Simulation summary

[transition-state theory on r2SCAN+rVV10 (no better than guessing on published processes)] bare Ru(0001) vs. a-HfO2 (6.7 OH/nm²), initial uptake of trichloro(cyclopentadienyl)hafnium after the inhibitor bis(dimethylamino)dimethylsilane (100 Pa; a layer with a one-molecule gap in each cell wherever it stays), precursor pressure at the surface 10 Pa (remark: this method missed its lab check on sticking probabilities; first steps on ideal surfaces, not a film's selectivity; one patch of a glass that a learned potential made; this approach missed its lab check on selectivity; uptake on HfO2 may be too high; uptake on Ru(0001) may be too high): log10 uptake rate on Ru(0001) minus log10 uptake rate on HfO2 at 150 °C = 0.0, log10 uptake rate on Ru(0001) minus log10 uptake rate on HfO2 at 250 °C = 0.1, log10 uptake rate on Ru(0001) minus log10 uptake rate on HfO2 at 350 °C = 0.5